Simulation summary

saddle point for the gas-phase BCl(OH)2 + H2O → B(OH)3 + HCl protonolysis reaction, on the S = 0 spin surface by ωB97X-D3(BJ) → bond-breaking B···Cl distance 2.37 Å, B–Cl Mayer BO (bond being broken) 0.52, bond-breaking H···O distance 1.08 Å, H–O Mayer BO (bond being broken) 0.65, B···O separation in the nascent bond 1.54 Å, Mayer bond order of the incipient B···O bond 0.86
As dangling bond (backed by two Ga) with Se in place of the As near the interface of Al2O3 on As-terminated GaAs(001), top interface Al2O3/GaAs(001) with As termination, no. 1, 0.7 Å on the GaAs side by TASK (remark: one site in one model; one charge is only metastable; the carrier is trapped on other atoms nearby; the same calculation in HSE06 missed its lab check) → +2/+1 trap level above the GaAs valence band edge -0.55 eV, +1/0 trap level above the GaAs valence band edge -0.33 eV
O vacancy with added N near the interface of monoclinic HfO2(001) on amorphous SiO2, z = 0.6 Å into amorphous SiO2, with z = 0 at interface 1 by DFT (r2SCAN) (remark: one site in one model; includes a wider rearrangement of the stack; its depth differs with its charge; not checked against measurements) → detachment energy of nitrogen as a free atom, with the charge state staying at +2 1.43 eV
a-InZnO (In:Zn = 1:2), O atom (bonded to 4 Zn at 1.92 to 2.07 Å), defect-free quenched configuration #5 by LAK on r²SCAN geometries (remark: such values missed their lab check; a learned potential made the glass) → C_Q (e²qQ/h) of ¹⁷O -1.35 MHz
reaction Al(Me-amd)Cl2* → Al(Me-amd)Cl* + Cl* on Al-terminated NiAl(100), Me-amd: N,N'-dimethylacetamidinate by r²SCAN+rVV10//rev-vdW-DF2 (remark: the same calculation in rev-vdW-DF2 missed its lab check) → energy barrier for the surface reaction from the adsorbed initial state 0.53 eV, transition-state level on the energy profile, with the gas-phase reactant as zero -3.21 eV
Co (Fm-3m), adsorbed atomic H on the (111) surface, unreconstructed, with the B step (close-packed, with a triangular microfacet), on the vicinal (332) surface with terraces 11.3 Å wide, one H per 7.3 Å of step, with H at the step, in an fcc hollow, bonded to 2 Co of the step's edge and 1 Co of the terrace by r²SCAN+rVV10 on rescaled PBEsol geometries → local magnetic moment on H 0.0 Bohr magnetons
AuAl2 (Fm-3m), free-standing 1.49 nm diameter [110] nanowire, 41 atoms per repeat, as Al27Au14 by DFT (r2SCAN) (remark: not checked against measurements; partly reconstructed from the ideal cut) → E − E_bulk per atom (0 K, μ of excess atoms set to that of metallic Au) 0.398 eV atom⁻¹, excess energy per unit nominal surface area at 0 K with metallic gold as the reference for surplus atoms 1.32 J/m2
an N vacancy near the interface of pseudomorphic Al0.25Ga0.75N on GaN(0001), 4.2 Å into the GaN from interface 1, the Ga face, (0001), of GaN against Al0.25Ga0.75N, total charge +2, reaction: H in the N vacancy → the vacancy + H on a nearby anion by HISS (remark: one path at one site in one model; not checked against measurements) → Ea,fwd 2.67 eV
a-InGaZnO (In:Ga:Zn = 2:1:3), O atom (bonded to 1 In, 1 Ga and 2 Zn; 3.03 Å from the defect) at an O vacancy holding two H (charge +2; as one H on metal and a hydroxyl; the missing O was bonded to 2 In and 2 Zn; nearest metals In at 2.1 Å, In at 2.2 Å, Zn at 2.6 Å, Zn at 3.1 Å and Zn at 3.2 Å) by DFT (r2SCAN) (remark: such values missed their lab check; a learned potential made the glass) → C_Q (e²qQ/h) of ¹⁷O 2.11 MHz, electric-field-gradient (EFG) asymmetry η 0.77
unsupported 6-cation-layer slab model of the rutile (P42/mnm) SnO2 (110) surface, N-doped on O sites in a 2×1 cell, 2 N and 1 O vacancy per 43 Å² cell, bare, dopants in the second cation layer by r²SCAN+rVV10 (remark: not checked against measurements) → ΔE_sol (reactant NH3, product H2O) 2.936 eV per N, vacuum-level offset of the doped film minus that of the undoped film (dopant-side face relative to the opposite face) 0.18 eV
Ge(111), with one H on each top Ge atom, etch step (*Ge)GeCl3 → *GeCl + GeCl2(g) (GeCl2 leaving; once the site has reacted with 2 HCl), 1.25 nm² cell by HSE06-D3(BJ)//r²SCAN+rVV10 (remark: its k-points omit Γ, so the gap may be too wide; may include the relief of strain in an etched pit) → theoretical thin-slab E_gap incl. surface states after reaction and desorption of any volatile product 1.89 eV, E_HOMO − E_vac of the slab (after the step, any gaseous product desorbed) -5.14 eV, lowest unoccupied energy level of the slab relative to vacuum after the reaction step and removal of any gaseous product -3.25 eV
O abstraction from HCOOH* forming CHOH* and O* on Rh(211) functionalized with 1.7 acac per nm², 1.78 nm² cell, acac: acetylacetonate by optB88-vdW//rev-vdW-DF2 (remark: the same calculation in rev-vdW-DF2 missed its lab check on clean surfaces' barriers; the clean surface's cell may differ in width) → difference in gas-referenced transition-state energy between the covered and clean surfaces (covered − clean) 0.11 eV